First-principles data

compound  space group  case  method  result
Pd3Ag  Pm-3m, #221  (111) surface, 11.3-Å-thick slab  HSE  workfunction 5.1 eV
RuSnPb  Ima2, #46  -  GGA-PBEsol  atomic volume 20 Å^3/atom